DFT results

Formula & Symmetry & Method & V/N [Å3/atom] \\
\hline
orthorhombic CrPt & Pmma, No. 51 & SevenNet-l3i5 (machine-learned potential) & 13.8 \\